We ran DFT-r2SCAN on NaPd4P2 [Cmmm] and found that its hyperbolic window width is 0.00 eV and its interband ε_2 averaged over 800–2500 nm is 36.
We ran DFT-r2SCAN on Sc2Mg [P-3m1] and found that its hyperbolic window width is 0.00 eV and its interband ε_2 averaged over 800–2500 nm is 33.